{"formula": "B1 lead sulfide", "case": "B on the S site", "xc": "r²SCAN+rVV10", "nearest-neighbour distance dNN of B (neighbour: S), charge +3 [Å]": 1.79, "boron displacement from the lattice site in the +3 charge state [Å]": 2.99}